r²SCAN+rVV10 run on clean strained Ge(001)-(2×1), ε∥ = −3.0%, reaction Ge2H6(g) → GeH3* + GeH3* (dissociative adsorption; the two halves go to facing atoms of two dimer rows) at whichever two nearby dimer atoms give the lowest path (bare Ge and bare Ge), slab model with a 2.41 nm² lateral cell finished: Ge-Ge distance at the transition state (a bond that the reaction forms, shorter of two) = 2.72 Å, Ge-Ge distance at the transition state (a bond that the reaction forms, longer of two) = 2.92 Å, TS bond length of the Ge–Ge bond that is cleaved = 2.69 angstrom, lower bound on the imaginary vibrational wavenumber of the transition state = 116 1/cm